[DFT (PBEsol)] Ni in #225, O atom adsorption on the (111) surface, unreconstructed (557) vicinal, 12.0 Å wide terraces bounded by close-packed A steps (square microfacets), O in mid-terrace hcp hollows with 3 bonds to terrace Ni, adsorbates 7.3 Å apart parallel to the steps (remark: converged only to about 0.04 eV): work function change relative to the clean surface = 0.09 eV
[DFT (PBEsol)] Cu in #225, Ag impurity on the (111) surface, Ag adatom attached to the close-packed B-type step (triangular microfacet) of unreconstructed vicinal (332), terrace width 11.7 Å, one Ag per 7.6 Å of step (remark: converged only to about 0.04 eV): work function change relative to the clean surface = -0.15 eV